{"compound": "beta-Ga2O3", "space_group": "C2/m", "system": "substitutional Mo impurity at the Ga site (Mo_Ga), charge 0, spin 3/2, on the Ga site with 6 O at a mean 2.00 Å, about Cs symmetry, nucleus: O with 2 Ga at 1.82 Å and 1 Mo at 2.06 Å, 2.06 Å from the atom with the most spin", "method": "HSE", "p-projected spin magnetization within the atom's PAW sphere [electrons]": 0.027}
{"compound": "HfO2", "space_group": "Pca21", "system": "Al on Hf's site next to N on O's site, charge -1, spin 1/2, on the O site with 3 Hf at a mean 2.10 Å, about C1 symmetry, nucleus: N with 1 Al at 1.97 Å and 2 Hf at 2.22 to 2.23 Å, part of the defect and with the most spin", "method": "HSE", "remark": "the electron may be partly the host's own", "p-projected spin magnetization within the atom's PAW sphere [electrons]": 0.535}
{"compound": "periclase (MgO)", "system": "complex of a substitutional B impurity at the Mg site and a substitutional N impurity at the O site (B_Mg–N_O), charge +1, spin 1/2, about Cs symmetry, nucleus: N with 1 B at 1.44 Å and 5 Mg at 2.23 to 2.50 Å, part of the defect and with the most spin", "method": "HSE", "remark": "this charge is never the stable one", "p-projected spin magnetization within the atom's PAW sphere [electrons]": 0.505}
{"compound": "zinc-blende BN", "system": "B antisite on the N site (B_N), charge +3, spin 1/2, about C1 symmetry, nucleus: N with 5 B at 1.58 to 1.71 Å, 1.7 Å from the atom with the most spin", "method": "HSE", "remark": "this charge is never the stable one", "p-projected spin magnetization within the atom's PAW sphere [electrons]": 0.022}
{"compound": "alpha-Al2O3", "space_group": "R-3c", "system": "Ta on Al's site, charge -3, spin 1/2, about C1 symmetry, nucleus: O with 3 Al at 1.80 to 2.10 Å and 1 Ta at 2.15 Å, 2.15 Å from the atom with the most spin", "method": "HSE", "remark": "this charge is never the stable one", "p-projected spin magnetization within the atom's PAW sphere [electrons]": 0.024}
{"compound": "wurtzite ZnO", "space_group": "P63mc", "system": "substitutional vanadium impurity at the Zn site, charge +1, spin 1, about C3v symmetry, nucleus: O with 1 V at 1.91 Å and 3 Zn at 2.02 to 2.04 Å, 1.91 Å from the atom with the most spin, mean of 3 alike", "method": "HSE", "p-projected spin magnetization within the atom's PAW sphere [electrons]": 0.004}
{"compound": "baddeleyite (ZrO2)", "system": "complex of a substitutional Cl impurity at the O site and a substitutional N impurity at the O site (Cl_O–N_O), charge +3, spin 1/2, on the O site with 3 Zr at a mean 2.09 Å and the O site with 3 Zr at a mean 2.09 Å, about C1 symmetry, nucleus: O with 1 N at 1.37 Å and 3 Zr at 2.26 to 2.29 Å, 1.37 Å from the atom with the most spin", "method": "HSE", "p-projected spin magnetization within the atom's PAW sphere [electrons]": 0.098}
{"compound": "α-quartz SiO2", "space_group": "P3221", "system": "complex of a substitutional S impurity at the O site and a Na interstitial (S_O–Na_i), charge 0, spin 1/2, about C1 symmetry, nucleus: O with 2 Si at 1.61 Å, 3.63 Å from the atom with the most spin", "method": "HSE", "p-projected spin magnetization within the atom's PAW sphere [electrons]": 0.005}
{"compound": "wurtzite AlN", "space_group": "P63mc", "system": "Be on Al's site next to Be on Al's site, charge -1, spin 1/2, about Cs symmetry, nucleus: N with 1 Be at 1.71 Å and 3 Al at 1.88 Å, 3.22 Å from the atom with the most spin", "method": "HSE", "p-projected spin magnetization within the atom's PAW sphere [electrons]": 0.013}